DFT results

formula	symmetry	functional	formation energy [eV per atom]
vanadyl arsenate	C2	r2SCAN+U	-1.81